First-principles data

| compound | symmetry | system | method | remark | result |
|---|---|---|---|---|---|
| Cu | Fm-3m, cubic | random substitution of copper by aluminum, 2.9 per 100 lattice sites | DFT-PBEsol | - | rms displacement u<sub>rms</sub> of atoms from their lattice sites 0.02 Å; largest principal strain against the perfect crystal at equal volume (in any cell, uncertain by up to 2 points) 0.6 % |
| Mo2N | I41/amd | randomly placed Al atoms on Mo sites, 6.2 per 100 lattice sites, or 9% of the Mo sites | DFT-PBEsol | the perfect host distorts too; even the perfect host changes shape in PBEsol, so it may not keep this structure | rms displacement u<sub>rms</sub> of atoms from their lattice sites 0.08 Å; largest principal strain against the perfect crystal at equal volume (in any cell, uncertain by up to 2 points) 2.2 % |
| AlRh | Pm-3m, cubic | Al lattice sites left vacant at random, 11.8 per 100 lattice sites, or 24% of the Al sites | DFT-PBEsol | - | rms displacement u<sub>rms</sub> of atoms from their lattice sites 0.09 Å; largest principal strain against the perfect crystal at equal volume (in any cell, uncertain by up to 2 points) 0.4 % |
| ZrSi<sub>2</sub> | Cmcm, orthorhombic | Si lattice sites left vacant at random, 2.9 per 100 lattice sites, or 4% of the Si sites | DFT-PBEsol | - | rms displacement u<sub>rms</sub> of atoms from their lattice sites 0.06 Å; largest principal strain against the perfect crystal at equal volume (in any cell, uncertain by up to 2 points) 0.4 % |
| Ru | P63/mmc | randomly placed interstitial C atoms, 3.1 per 100 lattice sites | DFT-PBEsol | - | rms displacement u<sub>rms</sub> of atoms from their lattice sites 0.06 Å; largest principal strain against the perfect crystal at equal volume (in any cell, uncertain by up to 2 points) 0.1 %; average number of Ru neighbors per interstitial atom 6 |
| CoSi<sub>2</sub> | Fm-3m, cubic | Si lattice sites left vacant at random, 5.8 per 100 lattice sites, or 9% of the Si sites | DFT-PBEsol | - | rms displacement u<sub>rms</sub> of atoms from their lattice sites 0.20 Å; largest principal strain against the perfect crystal at equal volume (in any cell, uncertain by up to 2 points) 0.9 % |
| Al | Fm-3m | randomly placed interstitial H atoms, 5.8 per 100 lattice sites | DFT-PBEsol | - | rms displacement u<sub>rms</sub> of atoms from their lattice sites 0.07 Å; largest principal strain against the perfect crystal at equal volume (in any cell, uncertain by up to 2 points) 0.5 %; average number of Al neighbors per interstitial atom 4 |
| IrSi | Pnma, orthorhombic | random substitution of iridium by silicon, 6.0 per 100 lattice sites, or 12% of the Ir sites | DFT-PBEsol | part may come from the host's own distortion; a cell changed shape, which a film might not allow | rms displacement u<sub>rms</sub> of atoms from their lattice sites 0.20 Å; largest principal strain against the perfect crystal at equal volume (in any cell, uncertain by up to 2 points) 8.3 % |
| Rh | Fm-3m, cubic | B atoms randomly occupying interstitial sites, 12.0 per 100 lattice sites | DFT-PBEsol | - | rms displacement u<sub>rms</sub> of atoms from their lattice sites 0.12 Å; largest principal strain against the perfect crystal at equal volume (in any cell, uncertain by up to 2 points) 0.2 %; average number of Rh neighbors per interstitial atom 6 |
| V<sub>3</sub>Si | Pm-3n, cubic | site-exchange disorder, long-range order parameter 0.75, where 1 is ordered and 0 random | DFT-PBEsol | - | rms displacement u<sub>rms</sub> of atoms from their lattice sites 0.05 Å; largest principal strain against the perfect crystal at equal volume (in any cell, uncertain by up to 2 points) 0.2 % |
| TiN | Fm-3m, cubic | N lattice sites left vacant at random, 5.8 per 100 lattice sites, or 12% of the N sites | DFT-PBEsol | - | rms displacement u<sub>rms</sub> of atoms from their lattice sites 0.05 Å; largest principal strain against the perfect crystal at equal volume (in any cell, uncertain by up to 2 points) 0.2 % |
| TiSi | Pnma, orthorhombic | O atoms randomly occupying interstitial sites, 3.1 per 100 lattice sites | DFT-PBEsol | - | rms displacement u<sub>rms</sub> of atoms from their lattice sites 0.07 Å; largest principal strain against the perfect crystal at equal volume (in any cell, uncertain by up to 2 points) 0.8 %; average number of Si neighbors per interstitial atom 1.1; average number of Ti neighbors per interstitial atom 3 |